Simulation summary

Within DFT (r2SCAN), In₃Ag₂Hf₃ (Immm) is found to have an avg. Im ε_inter for λ from 800 to 2500 nm of 31.

Within DFT (r2SCAN), TiNbP (Pnma) is found to have an avg. Im ε_inter for λ from 800 to 2500 nm of 37.

Within DFT (r2SCAN), GaCuPt₆ (P4/mmm) is found to have an avg. Im ε_inter for λ from 800 to 2500 nm of 43.

Within DFT (r2SCAN), Ir₂NiScB (P4/mmm) is found to have an avg. Im ε_inter for λ from 800 to 2500 nm of 29.

Pt₂MnHf (P4/mmm) was studied in DFT (r2SCAN), where its avg. Im ε_inter for λ from 800 to 2500 nm equals 37.

Ti3Mn2Ir (P4/mmm) was studied in DFT (r2SCAN), where its avg. Im ε_inter for λ from 800 to 2500 nm equals 30.

WTa₂Ge₆ (C222) was studied in DFT (r2SCAN), where its avg. Im ε_inter for λ from 800 to 2500 nm equals 33.

Pd₄As (P4̄2₁c) was studied in DFT (r2SCAN), where its avg. Im ε_inter for λ from 800 to 2500 nm equals 47.